[r2SCAN+rVV10] clean amorphous InGaZnO4, Si atom (in C6H18N3Si; bonded to 3 N, and to O of the surface) of reacted SiH(NMe2)3 (split into C6H18N3Si (on O and Zn) and H (on Ga)), surface concentration Γ = 0.86 nm⁻² (remark: one small patch, and a learned potential made the glass; other products may be lower): shortest bond length Si-N = 1.71 Å, longest bond length Si-N = 1.86 Å, bond length Si-O (to the surface) = 1.60 Å, height above the adsorbate-free surface's top heavy atom = 1.3 Å
[transition-state theory on rev-vdW-DF2//r2SCAN+rVV10] clean Co(0001), acetylacetone (enol) adsorbed, surface cell area 0.84 nm² (remark: this method missed its lab check on desorption): Arrhenius activation energy of molecular desorption (250 °C) = 0.96 eV, log10 of the rate constant of molecular desorption in s⁻¹ (150 °C) = 7.5, log10 of the rate constant of molecular desorption in s⁻¹ (250 °C) = 9.7, log10 of the rate constant of molecular desorption in s⁻¹ (350 °C) = 11.2, log10 of the rate constant of molecular desorption in s⁻¹ (450 °C) = 12.2
[r2SCAN on HSE06 geometries] hexagonal BN, substitutional C impurity at the N site, at the measured lattice, charge 0, spin 1/2, about D3h symmetry, nucleus: B with 3 N at 1.45 Å, 3.32 Å from the atom with the most spin, mean of 2 alike (remark: in a test radical the isotropic part was over 25% off the all-electron value): isotropic ¹¹B hyperfine coupling a = 0.48 MHz, axial ¹¹B hyperfine coupling b (A∥ = a + 2b) = 0.54 MHz
[r2SCAN+rVV10] anatase TiO2 with 4 interstitial H and 1 Ti vacancy in 8 formula units, energetically preferred among sampled configurations, mechanically free, P1 structure (remark: not checked against measurements): mean bond length of Ti = 1.935 Å, effective coordination number of Ti = 5.6, mean bond length of H = 0.983 Å, effective coordination number of H = 1
[HSE06 ΔSCF on r2SCAN+rVV10 geometries] amorphous Al2O3 with a surface OH density of 7.2 nm⁻², surface O atom (bonded to H, and to Si of the adsorbate; donating an H bond to O; 1.2 Å below the adsorbate-free surface's top heavy atom) beside reacted SiH2 (turned into H3OSi (with OH from the slab, on Al)), surface concentration Γ = 0.90 nm⁻² (remark: its lab check passed, but had no case like this; one small patch, and a learned potential made the glass; the surface is metastable, as it has a lower form; other products may be lower): core-level O 1s binding energy (from the vacuum level of the adsorbate-free surface, calibrated to one measured line) = 537.02 eV, core-level O 1s binding-energy shift (relative to the substrate's own line) = 1.03 eV
[transition-state theory on rev-vdW-DF2//r2SCAN+rVV10] hydroxylated monoclinic ZrO2(-111), with 4.5 bridging OH per nm², reaction O-H* + Ru(tmm)(CO)3 → O-Ru(CO)3(tmm·H)* (Ru(tmm)(CO)3 = tricarbonyl(trimethylenemethane)ruthenium) at a full inhibitor layer of butanethiol (bound by BuSH + OH* → C4H9S* + H2O; 3.0 per nm²), less one molecule per cell,, 1.33 nm² cell, gas at 10 Pa (remark: not checked against measurements; an unconfirmed saddle; with estimated vibrations): log10 of the rate constant of the reaction from the adsorbed state in s⁻¹ (250 °C) = -1.1
[r2SCAN] amorphous indium-gallium oxide (1:1 In:Ga), O atom (bonded to 2 In and 2 Ga; 3.58 Å from the defect) at an O vacancy (charge 0; the missing O was bonded to 3 In and 1 Ga; nearest metals Ga at 1.7 Å, In at 2.0 Å, In at 2.5 Å, In at 2.7 Å and In at 3.2 Å) (remark: such values missed their lab check; a learned potential made the glass; it may ionize in a larger cell): quadrupole coupling C_Q of ¹⁷O = 1.93 MHz, field-gradient asymmetry η = 0.76
[r2SCAN-D4//ωB97X-D3(BJ)] gas-phase dissociative ionization e⁻ + PEt2 → PEt + C2H5⁺ + 2 e⁻ (remark: not checked against measurements): thermochemical threshold energy at 0 K = 10.88 eV
[r2SCAN+rVV10] amorphous SiO2 with 4.1 OH per nm², dicarbonyl(methylcyclopentadienyl)(nitrosyl)molybdenum adsorbed, 1.45 nm² cell (remark: one patch of a glass that a learned potential made; the slab has a lower form): shortest distance from the molecule's O to the surface's H = 1.76 Å, elongation of the molecule's most stretched N-O bond on adsorption = 3 %, net Bader charge of the adsorbed molecule = 0.03 e
[LAK on r2SCAN+rVV10 geometries] 2H-WS2 (P63/mmc) with Ta on 2% of the W sites (3.7×10²⁰ cm⁻³), bulk layered crystal, periodic array of neutral dopants, at the undoped r2SCAN+rVV10 lattice, no spin-orbit coupling (remark: not checked against measurements): band velocity relative to the undoped band's (corrected for the array's band folding, at the Fermi surface) = 0.98, spectral weight kept by the unfolded band (at the Fermi surface) = 87 %, share of the band on Ta (at the Fermi surface) = 3.8 %, share of the band on the replaced atom before doping (at the Fermi surface) = 1.4 %
[r2SCAN+rVV10] β-Si3N4(0001) with 6.0 NH2 and 6.0 NH per nm², N atom (in C4H15HfN4; bonded to H, N and Hf; accepting an H bond from N) of the adsorbed product of the step N-Hf(NMe2)3* + N2H4 → N-Hf(NMe2)2(NHNH2)* + HNMe2 (earlier: Hf(NMe2)4 binds at N-H and loses NMe2 as HNMe2), coverage 0.67 per nm² (remark: the product may have lower forms): bond length N-H = 1.02 Å, bond length N-N = 1.43 Å, bond length N-Hf = 2.12 Å, hydrogen-bond length from H to its acceptor (accepted from N) = 2.14 Å, height above the adsorbate-free surface's top heavy atom = 2.2 Å
[r2SCAN+rVV10] polar Pca2₁ phase of HfO2 with 9.38 cat.% Ni and compensating vacancies on 4.69% of O sites, zero stress, one Hf29Ni3O61 special quasirandom structure (SQS): effective coordination number of Ni = 4.9, mean bond length of Ni = 2.052 Å, effective coordination number of Hf = 6.5, mean bond length of Hf = 2.119 Å, effective coordination number of O = 3.4, mean bond length of O = 2.115 Å